Calculated properties

Zn3CuCdMgO6 [#143] by r²SCAN+D3(BJ) -> formation enthalpy -1.54 eV/atom
Cd2AgCu3Ge2S4Se4 [#5] by r²SCAN -> formation enthalpy -0.44 eV/atom
Sc3GeS2 [#71] by HSE06 (remark: doubtful: it includes the strain energy of another functional's geometry) -> formation enthalpy -1.72 eV/atom
SnMnTl2Cl6 [#148] by r²SCAN (remark: not the ground state; doubtful: it includes the strain energy of another functional's geometry) -> formation enthalpy -1.28 eV/atom
Ir3HfSc2 [#123] by TM (remark: doubtful: it includes the strain energy of another functional's geometry) -> formation enthalpy -0.93 eV/atom
Bi5Ba [#71] by SCAN+rVV10 (remark: doubtful: it includes the strain energy of another functional's geometry) -> formation enthalpy -0.33 eV/atom
LuB2C [#55] by r²SCAN -> formation enthalpy -0.66 eV/atom
Ni3Ti2Si4 [#164] by PBEsol -> formation enthalpy -0.46 eV/atom
InAlBSb3 [Cm] by SevenNet-0 (machine-learned potential) -> formation enthalpy 0.19 eV/atom
β-Ga2Se3 [Cc] by PET-OMat-S+D3(BJ) (machine-learned potential) -> formation enthalpy -0.57 eV/atom; vs expt.: Ga2Se3 (phase not stated): formation enthalpy -406 kJ/mol
In2Zn4Zr3 [#12] by SG4 (remark: doubtful: it includes the strain energy of another functional's geometry) -> formation enthalpy -0.32 eV/atom
ordered Ge0.375Sn0.375Si0.25 [#8] by OFR2 (remark: doubtful: it includes the strain energy of another functional's geometry) -> formation enthalpy 0.06 eV/atom
CsAlTe2 [C2/c] by MS2 (remark: doubtful: it includes the strain energy of another functional's geometry) -> formation enthalpy -0.91 eV/atom
CuNi2Co2 [#164] by PBEsol -> formation enthalpy 0.00 eV/atom
TiCaBaSe4 [#11] by vdW-DF (remark: doubtful: it includes the strain energy of another functional's geometry) -> formation enthalpy -1.79 eV/atom
Zr4O4Te3S [#107] by rev-vdW-DF2 -> formation enthalpy -2.36 eV/atom
CoIrPd6Zn8 [I4/mmm] by PBEsol -> formation enthalpy -0.44 eV/atom
BiPdMg2 [#123] by r²SCAN+SOC -> formation enthalpy -0.37 eV/atom
Zn3PbSSe3 [#25] by MS2 (remark: doubtful: it includes the strain energy of another functional's geometry) -> formation enthalpy -0.51 eV/atom
Ba2AgZn3Sb4 [P-4m2] by optB88-vdW (remark: doubtful: it includes the strain energy of another functional's geometry) -> formation enthalpy -0.51 eV/atom
Zr2MgN3 [#62] by PET-MAD-S 1.6 (machine-learned potential) -> formation enthalpy -1.78 eV/atom
Hf3Te2 [#139], nanosheet, 1 layer by r²SCAN+D3(BJ) -> formation enthalpy -0.62 eV/atom
La2OSe2 [Cmc21] by SevenNet-l3i5 (machine-learned potential) (remark: doubtful: it relaxed to a cell whose proportions differ from the given one's by over 8%) -> formation enthalpy -2.55 eV/atom
double perovskite MoNiBa2O6 [#225] by AM05 -> formation enthalpy -2.30 eV/atom
Pd2PtFe3 [#47] by PET-OMat-S (machine-learned potential) -> formation enthalpy -0.12 eV/atom
Rh4IrNb5 [#123] by r²SCAN+D3(BJ) -> formation enthalpy -0.49 eV/atom
In12C2P3N [#1] by PBEsol -> formation enthalpy 0.31 eV/atom
TaPdTe5 [Cmcm], sheet, 1 layer by HSE06+D3(BJ) (remark: doubtful: it includes the strain energy of another functional's geometry) -> formation enthalpy -0.19 eV/atom
TaZrN3 [#62] by LDA (remark: doubtful: it includes the strain energy of another functional's geometry) -> formation enthalpy -1.92 eV/atom
GeSeTe [#24] by PBEsol -> formation enthalpy -0.09 eV/atom
PrFe2Si2 [I4/mmm] by MS0 (remark: doubtful: it includes the strain energy of another functional's geometry) -> formation enthalpy -0.49 eV/atom
Pb2SrTe3 [#164] by r²SCAN+rVV10 (remark: doubtful: it includes the strain energy of another functional's geometry) -> formation enthalpy -0.99 eV/atom